Computed values

* H-covered Si(001)-2×1, with one P atom just under the site, reaction SiH4(g) + H* → SiH3* + H2(g) (exchange with a surface group; the molecule's Si atom gives one of its own H atoms to the leaving group, and takes the surface's) at a surface Si atom, 2.36 nm² cell: transition-state theory on r2SCAN+rVV10 (remark: not checked against measurements) log10 of the rate of crossing the barrier in s⁻¹ (from the gas at 1 Torr, per free site, 400 °C) -11.0, log10 of the rate of crossing the barrier in s⁻¹ (from the gas at 1 Torr, per free site, 600 °C) -7.0, log10 of the rate of crossing the barrier in s⁻¹ (from the gas at 1 Torr, per free site, 800 °C) -4.5, log10 of the rate of crossing the barrier in s⁻¹ (from the gas at 1 Torr, per free site, 1000 °C) -2.8
* monoclinic Ga2O3, Ga_i-C_O complex, charge +3, on the Ga site with 4 O at 1.84 to 1.87 Å and the O site with 3 Ga at 1.84 to 1.94 Å, atom: Ga with 3 O at 1.80 to 2.00 Å and 1 C at 1.91 Å, part of the defect: DFT-r2SCAN Bader charge of Ga (ground state) 1.63 e
* 3R-MoS2, point defect Ru_i, atoms exchanged with reservoirs of the pure elements: rev-vdW-DF2 with HSE06 band edges (remark: a lower state may be missing; not checked against measurements) formation energy with Fermi level in mid gap 2.59 eV, most stable charge with Fermi level in mid gap 0.00 e
* antiparallel bilayer of PtSe2 on HfSe2 with its upper layer shifted 7/12 of the cell's long diagonal from AbC CbA stacking, sites lettered from the bottom, anions in capitals, strained to a common lattice, AbC AcB is at 1/3: r2SCAN+rVV10 (remark: not checked against measurements) energy relative to AbC AcB stacking 21.99 meV per unit cell, interlayer spacing between the facing atomic planes 3.223 Å, electrostatic potential step (vacuum above minus below) -114.0 mV
* cubic diamond (C), point defect Ag_C, lowest formation energy configuration for each q: DFT-HSE06 (remark: the spin is unsure) transition level above the valence band top at a hydrostatic volume change of -1.5% (0/-1) 3.392 eV, transition level above the valence band top at a hydrostatic volume change of +1.5% (0/-1) 3.348 eV, transition level above the valence band top at -2% biaxial strain in the (001) plane in the most favourable orientation (0/-1) 3.082 eV, transition level above the valence band top at +2% biaxial strain in the (001) plane in the most favourable orientation (0/-1) 2.943 eV, transition level above the valence band top at -1% strain under uniaxial stress along [110] in the most favourable orientation (0/-1) 3.283 eV
* amorphous In-Ga-Zn oxide (In:Ga:Zn = 1:3:2), O atom (bonded to 1 In, 1 Ga and 1 Zn; to 2 In and 1 Zn without the defect; 2.68 Å from the defect) at interstitial H (charge -1; as H on metal; nearest metals Zn at 1.9 Å, In at 1.9 Å, Ga at 2.6 Å, In at 2.8 Å and Zn at 2.8 Å): HSE06 on r2SCAN geometries (remark: such values missed their lab check; a learned potential made the glass; usually not the lowest form at this charge; includes a lasting rearrangement of the glass) quadrupole coupling C_Q of ¹⁷O 5.58 MHz
* SiO2 (amorphous, surface OH: 4.1 nm⁻²), band of the bend of OH bonded to Hf and Si (mixed with the torsion of OH bonded to Si; the lower in wavenumber of 2 such; one mode per cell) at the reacting site before the step O-H* + (O)2HfCl2* → (O)3HfCl* + HCl (earlier: HfCl4 binds at O-H and loses Cl as HCl, then the grafted group loses Cl as HCl to another O-H), 1.5 nm² surface cell: r2SCAN+rVV10 (remark: not checked against measurements; one small patch, and a learned potential made the glass; less sure, as it couples to atoms that were held) infrared intensity (per cell, field normal to the surface) 19 km/mol
* gaseous LaH, name: lanthanum monohydride: B2GP-PLYP-D3(BJ)//ωB97X-D3(BJ) (remark: not checked against measurements; spin-contaminated) vertical electron affinity 0.56 eV, adiabatic electron affinity 0.59 eV, anion vertical detachment energy 0.65 eV
* missing O atom with N added, near the boundary of amorphous HfO2 on amorphous InGa3Zn2O8, 0.1 Å into the a-HfO2 from interface 2: DFT-HSE06 (remark: one site in one model; its depth differs with its charge) net spin moment (charge state +4) 1 μB, length of the N atom's shortest bond, to O (charge state +4) 1.303 Å, intrinsic atomic orbital (IAO) charge of the N atom (charge state +4) -0.01 e, largest Hirshfeld spin of one atom, on N (charge state +4) 0.56 μB
* a 3-atom Rh cluster on monolayer 1T-SnS2: r2SCAN+rVV10 (remark: this method missed its lab check; reactions weren't searched for, so a lower one may exist) energy of a form that breaks surface bonds, relative to the lowest intact form -3.79 eV
* Si(111) whose top-layer Si atoms each carry one H, etch step H2O2(g) → OH (on its neighbour Si) + OH (on the site's own Si), with the surface's Si-Si (the named bond) parted, which frees SiF3(OH) (the first reaction of H2O2 near the Si-Si back bond of (*Si)SiF3; once the site has reacted with 2 HF), 1.15 nm² supercell: RPBE//r2SCAN+rVV10 (remark: r2SCAN+rVV10 missed its lab check on barriers; another bond may react more easily) activation barrier (from the adsorbed state) 0.91 eV, transition-state energy (relative to the separated reactants) 1.00 eV, reverse barrier 5.96 eV, overall barrier (largest rise from any state to a later one) 1.00 eV
* clean W(110) surface, WOCl4 adsorbed on a full inhibitor layer of butanethiol (bound by BuSH → C4H9* + S* + ½ H2; 2.7 per nm²), less one molecule per cell,, surface cell area 1.48 nm²: rev-vdW-DF2//r2SCAN+rVV10 (remark: not checked against measurements) molecular adsorption energy (negative if bound) -3.56 eV
* TaH2Cp adsorbed on N-terminated ε-TaN(10-11): optB88-vdW//rev-vdW-DF2 (remark: the same calculation in rev-vdW-DF2 missed its lab check) formation energy (against Ta(s), CH4(g) and H2(g)) 2.04 eV
* Br/Ir(111) with 11.8 Br atoms nm⁻² adsorbed on the originally clean surface, removal of one surface atom as IrBr3(g), 0.76 nm² supercell: RPBE//r2SCAN+rVV10 (remark: not checked against measurements; a rebuilt layer, which a real surface needn't reach; an upper bound) removal energy (at the easiest site found, with any ligands taken from the surface) 1.40 eV
* monoclinic P21/c HfO2 with 12.5% of the cation sites substituted by W and 6.25% left vacant for charge compensation, unstressed, disorder represented by a single Hf26W4O64 quasirandom cell: DFT-PBEsol (remark: not checked against measurements) mean optical permittivity 5.12
* bare Mo(110), O atom (bonded to C, and to 2 Mo of the surface; one of 2 alike) of intact adsorbed tricarbonyl(1,3-cyclohexadiene)ruthenium, coverage 0.89 per nm²: PBEsol ΔSCF on r2SCAN+rVV10 geometries (remark: not checked against measurements) core-level O 1s binding-energy shift (relative to O bonded to C in gaseous Ru(chd)(CO)3, after adding the adsorbate-free surface's work function) -2.90 eV
* a Si dangling bond (backed by two Si and one O) near the interface of HfO2/SiO2 on Si(001), 0.5 Å into the Si from interface 4, the lower (001) face of Si against SiO2, total charge +1, reaction: Si-F → bare Si + F in a nearby bond: HISS (remark: one path at one site in one model; not checked against measurements) energy of the transition state relative to the neutral passivated site alone and a hole at the valence edge of Si 2.81 eV, energy of the final state relative to the neutral passivated site alone and a hole at the valence edge of Si 1.44 eV
* amorphous SnO2, reaction Sn-O + HF → Sn-F + H-O of one molecule with one Sn-O bond, mean over 3 typical bonds: r2SCAN on r2SCAN+rVV10 geometries (remark: the same calculation in r2SCAN+rVV10 missed its lab check on reaction energies; a learned potential made the glass; the search is unsure in glasses with a metal; many such bonds gave no path; at some sites the attacked bond doesn't fully break) reaction energy (from the free gas and the empty glass, negative if favourable) 0.42 eV
* amorphous InGaZnO4 (cooled at 3 K/ps), O atom (bonded to 1 Ga and 2 Zn; 3.80 Å from the defect) at interstitial H (charge -1; as a hydroxyl; nearest metals Ga at 2.6 Å, Ga at 2.6 Å, Zn at 3.1 Å, Zn at 3.1 Å and Zn at 3.2 Å): LAK on r2SCAN geometries (remark: such values missed their lab check; a learned potential made the glass; metals trap two of the electrons, and in HSE06 such forms are almost never as stable as charge +1; includes a lasting rearrangement of the glass) quadrupole coupling C_Q of ¹⁷O 4.95 MHz
* shorted MIM capacitor with a wurtzite Al0.67Sc0.33N(0001) dielectric and W(110) electrodes, 8 cation planes thick, ordered alloy with zigzag chains of the rarer cation, bcc W strained to fit the film, abrupt single-domain model, planes counted from the interface that the polarization points away from: r2SCAN+rVV10 (remark: not checked against measurements) density of states at the Fermi level in cation plane 7 0.0091 per eV per cation, density of states at the Fermi level in cation plane 8 0.041 per eV per cation
* amorphous In-Ga-Zn oxide (In:Ga:Zn = 10:1:1), O atom (bonded to 3 In and 1 Ga at 1.99 to 2.58 Å), defect-free, quenched sample 3: r2SCAN with semicore states (remark: such values missed their lab check; a learned potential made the glass) quadrupole coupling C_Q of ¹⁷O 2.50 MHz
* single Pb atom on freestanding 1H-MoS2 monolayer with one S vacancy in the top S layer: HSE06+rVV10 on r2SCAN+rVV10 geometries (remark: the same calculation in r2SCAN+rVV10 missed its lab check) binding energy (at its deepest site, against the free atom, positive if bound) 3.78 eV, energy relative to the free atom (at the transition state for passing through) 3.93 eV, energy relative to an adatom on the pristine sheet (at its deepest site) -2.68 eV, energy relative to an adatom on the pristine sheet (at the transition state for passing through) 5.03 eV
* reaction Si(NCO)(g) + e⁻ → Si⁺(g) + NCO⁻(g) + e⁻: r2SCAN-D4//ωB97X-D3(BJ) (remark: not checked against measurements) thermochemical threshold energy at 0 K 9.60 eV
* wurtzite AlN co-doped with Ca (33.3% of cation sites) and Ta (16.7% of cation sites), unstressed, disorder represented by a single Al24Ca16Ta8N48 quasirandom cell: DFT-PBEsol (remark: the same calculation in HSE06 missed its lab check) calculated band gap (counting any defect levels) 1.55 eV